{"formula": "gaseous V(OMe)4", "case": "name: tetramethoxovanadium", "xc": "ωB97M-V//ωB97X-D3(BJ)", "V 3d share of the orbital emptied by vertical ionization [%]": 78, "O 2p share of the orbital emptied by vertical ionization [%]": 12, "share of the orbital emptied by vertical ionization that lies outside the free atoms' occupied shells [%]": 5, "root-mean-square radius of the orbital emptied by vertical ionization [Å]": 1.1}
{"formula": "gaseous VO(OH)2", "case": "name: dihydroxooxovanadium", "xc": "ωB97M-V//ωB97X-D3(BJ)", "V 3d share of the orbital emptied by vertical ionization [%]": 73, "V 4s share of the orbital emptied by vertical ionization [%]": 13, "O 2p share of the orbital emptied by vertical ionization [%]": 12, "root-mean-square radius of the orbital emptied by vertical ionization [Å]": 1.1}
{"formula": "gaseous V(SH)4", "case": "name: tetrakis(sulfanyl)vanadium", "xc": "ωB97M-V//ωB97X-D3(BJ)", "V 3d share of the orbital emptied by vertical ionization [%]": 86, "S 3p share of the orbital emptied by vertical ionization [%]": 7, "root-mean-square radius of the orbital emptied by vertical ionization [Å]": 1.2}